formula	space group	case	method	result
ZnCaSi	I4_1md, #109	-	LDA	calculated band gap 0.00 eV
Nb3Ta2Ti	P4/mmm, #123	+3% uniaxial strain along [110], other dimensions held	CHGNet 0.3.0 (machine-learned potential)	frequency of the lowest Γ-point optical mode (negative values denote imaginary frequencies) 30.62 cm^-1